Computed values

With rev-vdW-DF2, we obtain for Mo(111) with adsorbed SiHN(CH3)2 a shortest N–Mo bond length between adsorbate and surface of 2.29 Å, a shortest Si–Mo bond length between adsorbate and surface of 2.54 Å, a shortest H–Mo bond length between adsorbate and surface of 1.89 Å, a C-N bond length of the adsorbed species of 1.48 Å, a N-Si bond length of the adsorbed species of 1.87 Å and a Si-H bond length of the adsorbed species of 1.68 Å.